According to GGA-PBEsol, in-plane diffusion of Ge in the Σ = 7 (321)[-111] symmetric tilt grain boundary of Au (fcc) (remark: the same calculation in r2SCAN missed its lab check) has an energy of substitutional Ge relative to the lowest-energy Ge configuration there of 0.00 eV, a ΔE(Ge_Au–V_Au) vs. the lowest-energy Ge configuration there of 0.36 eV and an excess energy of interstitial or interstitialcy Ge over the most favorable Ge state there of 0.50 eV.
At the RPBE level, grain boundary diffusion of Ge along the Σ5 (310)[001] symmetric tilt grain boundary in fcc Cu (remark: the same calculation in r2SCAN missed its lab check) shows an energy of substitutional Ge relative to the lowest-energy Ge configuration there of 0.00 eV, a ΔE(Ge_Cu–V_Cu) vs. the lowest-energy Ge configuration there of 0.47 eV and an excess energy of interstitial or interstitialcy Ge over the most favorable Ge state there of 0.29 eV.